Calculated properties

1. tetragonal Ca1 Cl2 Cs1 I1 (P4/mmm): r2SCAN+rVV10 shifted to the HSE06 gap refractive index at 589 nm (E ⊥ c) 1.75, c-axis refractive index at 589 nm 1.77
2. triclinic Ca3 Fe4 O24 V6 (P-1): r2SCAN+U shifted to the HSE06 gap RI at 589 nm (vibration direction 52° from a) 2.12, 589 nm refractive index for polarization 23° off the c-axis 2.16, refractive index at 589 nm in a direction 30° from the b axis 2.18
3. SmCuOTe (P4/nmm): r2SCAN shifted to the HSE06 gap refractive index at 589 nm (E ⊥ c) 3.08, c-axis refractive index at 589 nm 3.00
4. monoclinic Tb1 Te6 Tl3 Y2 (C2/m): r2SCAN+rVV10 shifted to the HSE06 gap refractive index n along [010] at λ = 589 nm 3.45, refractive index for 589 nm light polarised parallel to the a-axis 3.45, refractive index along c* at a wavelength of 589 nm 3.54
5. monoclinic Fe2 K3 O12 P3 (C2/c): r2SCAN+U shifted to the HSE06 gap refractive index n along [010] at λ = 589 nm 1.69, 589 nm refractive index for polarization 24° off the c-axis 1.70, RI at 589 nm (vibration direction 52° from a) 1.73
6. orthorhombic Ba3 O1 Sb2 (Pbam): r2SCAN+rVV10 shifted to the HSE06 gap refractive index for 589 nm light polarised parallel to the a-axis 3.31, refractive index n along [010] at λ = 589 nm 2.91, c-axis refractive index at 589 nm 2.94
7. monoclinic Ba3 Np1 O9 U2 (C2/m): r2SCAN+U shifted to the HSE06 gap RI at 589 nm (vibration direction 44° from a) 2.13, 589 nm refractive index for polarization 43° off the c-axis 2.22, refractive index n along [010] at λ = 589 nm 2.23
8. CaYMo2O8 (I-4): r2SCAN+U shifted to the HSE06 gap refractive index at 589 nm (E ⊥ c) 2.18, c-axis refractive index at 589 nm 1.98
9. triclinic H5 O6 Rb2 Sb1 (P-1): r2SCAN shifted to the HSE06 gap RI at 589 nm (vibration direction 32° from a) 1.63, refractive index at 589 nm in a direction 26° from the b axis 1.64, 589 nm refractive index for polarization 35° off the c-axis 1.66
10. C10H16O3 (P21): r2SCAN+rVV10 shifted to the HSE06 gap RI at 589 nm (vibration direction 23° from a) 1.55, refractive index n along [010] at λ = 589 nm 1.59, 589 nm refractive index for polarization 24° off the c-axis 1.60
11. monoclinic Mg2 Pd3 Sb3 Ta1 (Cc): r2SCAN shifted to the HSE06 gap 589 nm index of refraction with vibration direction approximately normal to (100) 4.20, 589 nm refractive index for polarization 5° off the c-axis 4.30, refractive index n along [010] at λ = 589 nm 4.55
12. monoclinic Au2 B2 S1 Se3 (C2): r2SCAN shifted to the HSE06 gap 589 nm index of refraction with vibration direction approximately normal to (100) 3.33, 589 nm refractive index for polarization 8° off the c-axis 3.55, refractive index n along [010] at λ = 589 nm 3.57
13. rhombohedral Cs3 Ho3 Np1 S8 (R-3m): r2SCAN+rVV10 shifted to the HSE06 gap refractive index at 589 nm (E ⊥ c) 2.23, c-axis refractive index at 589 nm 2.09
14. triclinic C6H22N4O16P4Zn4 (P-1): r2SCAN+rVV10 shifted to the HSE06 gap refractive index at 589 nm in a direction 30° from the b axis 1.63, RI at 589 nm (vibration direction 40° from a) 1.64, 589 nm refractive index for polarization 45° off the c-axis 1.65
15. rhombohedral K2 O12 Te3 Zr1 (R-3m): r2SCAN shifted to the HSE06 gap refractive index at 589 nm (E ⊥ c) 1.82, c-axis refractive index at 589 nm 1.87
16. rhombohedral Np3 Pa1 Rb3 S8 (R-3m): r2SCAN+rVV10 shifted to the HSE06 gap refractive index at 589 nm (E ⊥ c) 3.02, c-axis refractive index at 589 nm 2.11
17. rhombohedral Ca1 Co1 O6 Sr3 (R-3c): r2SCAN+U shifted to the HSE06 gap refractive index at 589 nm (E ⊥ c) 2.21, c-axis refractive index at 589 nm 2.26
18. trigonal Ag1 Cl6 Tl1 Zr1 (P-31c): r2SCAN+rVV10 shifted to the HSE06 gap refractive index at 589 nm (E ⊥ c) 1.97, c-axis refractive index at 589 nm 1.95
19. monoclinic B2 Ca1 H13 N3 (P2_1/c): r2SCAN+rVV10 shifted to the HSE06 gap 589 nm refractive index for polarization 15° off the c-axis 1.62, refractive index n along [010] at λ = 589 nm 1.62, RI at 589 nm (vibration direction 42° from a) 1.64
20. orthorhombic La3 O7 Tc1 (Cmcm): r2SCAN shifted to the HSE06 gap refractive index for 589 nm light polarised parallel to the a-axis 1.93, refractive index n along [010] at λ = 589 nm 2.10, c-axis refractive index at 589 nm 2.32
21. triclinic C26H31N3O6 (P1): r2SCAN+rVV10 shifted to the HSE06 gap 589 nm refractive index for polarization 37° off the c-axis 1.64, refractive index at 589 nm in a direction 48° from the b axis 1.76, refractive index at 589 nm in a direction 45° from the b axis 1.77
22. C4H6N2O (Fdd2): r2SCAN+rVV10 shifted to the HSE06 gap refractive index for 589 nm light polarised parallel to the a-axis 1.69, refractive index n along [010] at λ = 589 nm 1.82, c-axis refractive index at 589 nm 1.62
23. orthorhombic I3 K2 Na1 (Immm): r2SCAN shifted to the HSE06 gap + spin-orbit coupling refractive index for 589 nm light polarised parallel to the a-axis 1.80, refractive index n along [010] at λ = 589 nm 1.81, c-axis refractive index at 589 nm 1.81
24. orthorhombic H5 Na3 Ni1 (Cmcm): r2SCAN shifted to the HSE06 gap refractive index for 589 nm light polarised parallel to the a-axis 2.24, refractive index n along [010] at λ = 589 nm 3.04, c-axis refractive index at 589 nm 2.21
25. BaCuGaP2 (C2/m): r2SCAN shifted to the HSE06 gap refractive index n along [010] at λ = 589 nm 3.57, refractive index at 589 nm nearly normal to the ab plane 3.97, RI at 589 nm (vibration direction 5° from a) 4.33
26. rhombohedral Ce1 K3 Sc3 Se8 (R-3m): r2SCAN+rVV10 shifted to the HSE06 gap refractive index at 589 nm (E ⊥ c) 2.87, c-axis refractive index at 589 nm 2.37
27. rhombohedral Ba1 H6 Si1 (R-3m): r2SCAN shifted to the HSE06 gap refractive index at 589 nm (E ⊥ c) 2.06, c-axis refractive index at 589 nm 2.07
28. Rb3PrSm2Te6 (C2/m): r2SCAN+rVV10 shifted to the HSE06 gap refractive index along c* at a wavelength of 589 nm 2.60, refractive index n along [010] at λ = 589 nm 2.91, refractive index for 589 nm light polarised parallel to the a-axis 2.91
29. K2Se2O7 (C2/c): r2SCAN shifted to the HSE06 gap 589 nm refractive index for polarization 14° off the c-axis 1.66, RI at 589 nm (vibration direction 18° from a) 1.67, refractive index n along [010] at λ = 589 nm 1.67
30. monoclinic C2H6O6Zn (P2_1/c): r2SCAN+rVV10 shifted to the HSE06 gap 589 nm refractive index for polarization 43° off the c-axis 1.53, refractive index n along [010] at λ = 589 nm 1.54, RI at 589 nm (vibration direction 34° from a) 1.61
31. monoclinic Ca2 Mo1 O6 Sc1 (P2_1/c): r2SCAN+U shifted to the HSE06 gap 589 nm refractive index for polarization 57° off the c-axis 1.99, refractive index n along [010] at λ = 589 nm 2.04, RI at 589 nm (vibration direction 22° from a) 2.09
32. monoclinic Pt(SO4)2 (platinic sulfate) (C2/m): r2SCAN+rVV10 shifted to the HSE06 gap refractive index n along [010] at λ = 589 nm 1.70, RI at 589 nm (vibration direction 47° from a) 2.11, 589 nm refractive index for polarization 36° off the c-axis 2.15